SnTaTi2 (space group P4/mmm), (110) face, thickness t = 4.8 Å
functional: mBEEF
remark: doubtful: it includes the strain energy of another functional's geometry
surface energy: 1.71 J/m²